First-principles data

compound; symmetry; functional; result; lab value
tetragonal ordered Nb0.5Ta0.5Al; I4/mmm; PBE; formation energy per atom -0.26 eV/atom; -
NaCl-type cesium fluoride; -; LDA; "modulus of rigidity (Hill average) 12.32 GPa; Hill-averaged Young's modulus 33.01 GPa; elastic stiffness constant C11 69.20 GPa; elastic stiffness constant C12 16.92 GPa; elastic stiffness constant C44 7.05 GPa"; shear modulus 9.61 GPa (NaCl structure, polycrystal, 298 K, Voigt-Reuss-Hill average of single-crystal constants, from single-crystal elastic constants), Young's modulus 25.41 GPa (NaCl structure, polycrystal, 298 K, Voigt-Reuss-Hill average of single-crystal constants, from single-crystal elastic constants), C11 44.06 GPa (NaCl structure), C12 13.8 GPa (NaCl structure), C44 7.03 GPa (NaCl structure, single crystal, 298 K, adiabatic, ultrasonic)